DFT results

When InPd2Y2 [Cmmm, no. 65] is calculated with DFT-r2SCAN, the interband part of Im ε(ω) at a photon energy of 0.5 eV is 60, the interband part of Im ε(ω) at a photon energy of 0.75 eV is 34, the interband part of Im ε(ω) at a photon energy of 1 eV is 21, the interband part of Im ε(ω) at a photon energy of 1.25 eV is 20, the interband part of Im ε(ω) at a photon energy of 1.5 eV is 22 and the interband part of Im ε(ω) at a photon energy of 2 eV is 13.